* KGe3P3 (space group Pmc2_1, No. 26): r2SCAN, of the electrons alone, at long wavelengths optical anisotropy Δn 0.783, refractive index 2.716
* VO2F (vanadium dioxyfluoride) (space group Cc, No. 9): r2SCAN, of the electrons alone, at long wavelengths optical anisotropy Δn 0.528, refractive index 2.270
* Y2O2(C4O4) (space group C2/m, No. 12): r2SCAN, of the electrons alone, at long wavelengths optical anisotropy Δn 0.350, refractive index 1.849
* K2HgTe2 (space group Ibam, No. 72): r2SCAN, of the electrons alone, at long wavelengths optical anisotropy Δn 0.361, refractive index 2.292
* KMgPO4 (potassium magnesium phosphate) (space group Pna2_1, No. 33): r2SCAN, of the electrons alone, at long wavelengths optical anisotropy Δn 0.017, refractive index 1.523
* SrCd2As2 (space group P-3m1, No. 164): r2SCAN, of the electrons alone, at long wavelengths optical anisotropy Δn 0.224, refractive index 3.350
* PbTeO3 (lead tellurite) (space group P2_1/c, No. 14): r2SCAN, of the electrons alone, at long wavelengths optical anisotropy Δn 0.162, refractive index 2.213 [expt.: PbTeO3 (plumbotellurite, α, orthorhombic): refractive index = 2.23 (at 589 nm)]
* Zn2(NH2)F3 (space group P2_1/m, No. 11): r2SCAN, of the electrons alone, at long wavelengths optical anisotropy Δn 0.111, refractive index 1.575
* Bi(CO3)F (space group Pnma, No. 62): HSE06, of the electrons alone, at long wavelengths optical anisotropy Δn 0.269, refractive index 1.708
* RbAuTe (space group Pmma, No. 51): r2SCAN, of the electrons alone, at long wavelengths optical anisotropy Δn 0.978
* PbMgSe2 (space group Pmmn, No. 59): r2SCAN, of the electrons alone optical anisotropy Δn 0.541, refractive index 3.159
* HoOBr (holmium oxybromide) (space group P4/nmm, No. 129): r2SCAN, of the electrons alone, at long wavelengths optical anisotropy Δn 0.155, refractive index 1.974
* NaGeAsTe3 (space group P3m1, No. 156): r2SCAN, of the electrons alone, at long wavelengths optical anisotropy Δn 2.376, refractive index 5.020
* Hg3Ta2F12 (space group C2/m): HSE06, of the electrons alone, at long wavelengths optical anisotropy Δn 0.334, refractive index 1.490
* KPb2SbTe4 (space group R3m, No. 160): r2SCAN, of the electrons alone optical anisotropy Δn 1.308, refractive index 3.917
* Li2CuAlAs2 (space group Ibam): r2SCAN, of the electrons alone, at long wavelengths optical anisotropy Δn 0.598, refractive index 3.140
* Cu5AuTa2Se8 (space group P-42m, No. 111): r2SCAN, of the electrons alone, at long wavelengths optical anisotropy Δn 0.026, refractive index 2.640
* NaZnP (space group P4/nmm, No. 129): r2SCAN, of the electrons alone, at long wavelengths optical anisotropy Δn 0.450, refractive index 2.798
* Pb2GeTeSe2 (space group P3m1, No. 156): r2SCAN, of the electrons alone, at long wavelengths optical anisotropy Δn 0.169, refractive index 4.710
* LiCo3O5 (space group Cm, No. 8): r2SCAN+U, of the electrons alone, at long wavelengths optical anisotropy Δn 0.428, refractive index 2.620
* InI (space group Cmcm): r2SCAN, of the electrons alone optical anisotropy Δn 0.273, refractive index 3.018
* KSn2SbTe4 (space group R-3m, No. 166): r2SCAN, of the electrons alone optical anisotropy Δn 2.192, refractive index 4.751
* MgAl2Se2S2 (space group R-3m, No. 166): r2SCAN, of the electrons alone, at long wavelengths optical anisotropy Δn 0.092, refractive index 2.204
* NaBaBO3 (space group C2/m, No. 12): r2SCAN, of the electrons alone, at long wavelengths optical anisotropy Δn 0.047, refractive index 1.726
* KGe5As5P2 (space group C2/m, No. 12): r2SCAN, of the electrons alone, at long wavelengths optical anisotropy Δn 0.779, refractive index 3.271
* BaMg2Sb2 (space group P-3m1, No. 164): r2SCAN, of the electrons alone, at long wavelengths optical anisotropy Δn 0.020, refractive index 2.963
* Cs2GeO3 (space group Cmcm): r2SCAN, of the electrons alone, at long wavelengths optical anisotropy Δn 0.041, refractive index 1.713
* BaPTe3 (space group P2_1/c, No. 14): r2SCAN, of the electrons alone, at long wavelengths optical anisotropy Δn 0.122, refractive index 2.892
* PbBiO2Br (space group Cmcm): HSE06, of the electrons alone, at long wavelengths optical anisotropy Δn 0.140, refractive index 2.290
* SiNCl (space group Pmmn, No. 59): r2SCAN, of the electrons alone optical anisotropy Δn 0.017, refractive index 1.805
* Rb2PdI2Br4 (space group I4/mmm, No. 139): r2SCAN, of the electrons alone, at long wavelengths optical anisotropy Δn 2.254, refractive index 3.157
* Zn2TeSe (space group R3m, No. 160): r2SCAN, of the electrons alone, at long wavelengths optical anisotropy Δn 0.004, refractive index 2.687